Computed values

Compound; Case; Functional; Remark; O 1s BE shift (initial state only) vs. mean O BE of the defect-free film [eV]; Initial-state contribution to the O 1s binding energy shift, referenced to the same atom with no defect present [eV]
non-crystalline InGaZnO4 formed by cooling at 270 kelvin per picosecond; "O atom (bonded to 1 In and 2 Ga; 2.93 Å from the defect) at an O vacancy holding one H (charge -1; as H on metal; the missing O was bonded to 2 In and 1 Ga; nearest metals Ga at 1.6 Å, In at 2.1 Å, In at 2.7 Å, Ga at 3.5 Å and Ga at 3.6 Å)"; r²SCAN; "not checked against measurements; a learned potential made the glass; it may ionize in a larger cell; metals trap two of the electrons, and in HSE06 such forms are almost never as stable as charge +1; without the cell's charged background, about 0.2 eV higher per unit of positive charge; with the core hole its sign may differ"; 0.02; -0.11